SnZnS<sub>2</sub> in #115 by PBEsol -> atomic volume 25.0 Å3/atom
CoNiSe2 in P-3m1, +2% biaxial strain in the (0001) plane by PBE -> atomic volume 15.6 Å3/atom
rubidium chloride in #225, keeping the KCl lattice by PBE (remark: doubtful) -> directional harmonic mean hole mass ⟨1/m<sub>h</sub>*⟩⁻¹ 1.380 m_0
Ba<sub>2</sub>RuTaO<sub>6</sub> in #123, +1.2% biaxial strain parallel to (001) by PBEsol -> mean density of states in a window of roughly ±0.2 eV centred on E<sub>F</sub> 0.301 states/eV per atom, DOS spin polarization near E<sub>F</sub> -33.18 %, largest atomic spin magnetic moment 0.797 μB, total energy per atom referenced to zero strain 4.445 meV atom⁻¹, average in-plane stress (σ<sub>xx</sub> + σ<sub>yy</sub>)/2 (tensile > 0) 4.615 GPa